Computed values

Q: What does PBEsol give for TiTaFeCo in No. 216 (-3% biaxial strain in the (001) plane)?
A: The density is 10.94 g/cm³, the mean distance to the nearest neighbour is 2.571 Å, the shortest distance from Ti to its first shell of neighbours is 2.571 Å, the longest distance from Ti to its first shell of neighbours is 2.571 Å and the strain normal to the (001) plane is 4.345 %.

Task: estimate the r2SCAN result for GaBSi₄Sb₂ in No. 82.
Answer: density 4.252 g/cm³, mean distance to the nearest neighbour 2.235 Å, lattice constant a 5.553 Å, lattice constant c 11.05 Å and mean distance from the Sb site to its 4 nearest neighbours 2.621 Å

Q: What does r2SCAN give for TlPtF₃ in No. 221?
A: The density is 9.297 g/cm³, the mean distance to the nearest neighbour is 2.348 Å, the lattice constant a is 4.336 Å and the mean distance from the Pt site to its 6 nearest neighbours is 2.168 Å.

Q: What does r2SCAN give for SnCd₄SeTe₄ in No. 139?
A: The density is 6.889 g/cm³, the mean distance to the nearest neighbour is 3.001 Å, the lattice constant a is 4.280 Å, the lattice constant c is 30.47 Å and the mean distance from the Cd site to its 6 nearest neighbours is 3.033 Å.

Q: What does r2SCAN give for GeGa2S4 in C2/m?
A: The density is 4.070 g/cm³, the mean distance to the nearest neighbour is 2.389 Å, the lattice constant a is 13.24 Å, the lattice constant b is 3.719 Å, the lattice constant c is 6.052 Å and the β of the conventional cell is 111.3 °.

Task: estimate the r2SCAN result for Y₂ZrC₃ in No. 164.
Answer: density 5.559 g/cm³, mean distance to the nearest neighbour 2.440 Å, lattice constant a 3.486 Å, lattice constant c 8.659 Å and mean distance from the C site to its 6 nearest neighbours 2.479 Å

Task: estimate the PBEsol result for AgMn₂GaTe₄ in No. 121 (remark: not the ground state).
Answer: density 5.549 g/cm³, mean distance to the nearest neighbour 2.665 Å, lattice constant a 6.257 Å, lattice constant c 12.20 Å and mean distance from the Mn site to its 4 nearest neighbours 2.679 Å

Q: What does PBEsol give for KCaBi in No. 129?
A: The density is 4.014 g/cm³, the mean distance to the nearest neighbour is 3.317 Å, the lattice constant a is 5.339 Å, the lattice constant c is 8.364 Å and the mean distance from the Ca site to its 4 nearest neighbours is 3.193 Å.

Task: estimate the PBEsol result for MnFe₈Pd₂Ni in No. 25 (remark: doubtful).
Answer: density 9.219 g/cm³, mean distance to the nearest neighbour 2.487 Å, lattice constant a 3.560 Å, lattice constant b 3.625 Å, lattice constant c 10.79 Å and mean distance from the Pd site to its 12 nearest neighbours 2.572 Å

Task: estimate the r2SCAN result for CuMg3O4 in R-3m.
Answer: density 4.482 g/cm³, mean distance to the nearest neighbour 2.092 Å, lattice constant a 2.975 Å, lattice constant c 29.07 Å and mean distance from the Cu site to its 6 nearest neighbours 2.126 Å

Task: estimate the r2SCAN result for rock-salt TiC in Fm-3m (-0.5% uniaxial strain along [110]).
Answer: density 4.903 g/cm³, mean distance to the nearest neighbour 2.162 Å, shortest distance from C to its first shell of neighbours 2.162 Å, longest distance from C to its first shell of neighbours 2.169 Å and mean transverse strain 0.107 %
In the lab, unstrained TiC (Fm-3m) shows a density of 4.9 g/cm³ (whisker).

Q: What does rev-vdW-DF2 give for Mn₂CrS₆ in No. 12?
A: The density is 3.873 g/cm³, the mean distance to the nearest neighbour is 2.323 Å, the lattice constant a is 11.99 Å, the lattice constant b is 3.332 Å, the lattice constant c is 7.815 Å and the β of the conventional cell is 103.4 °.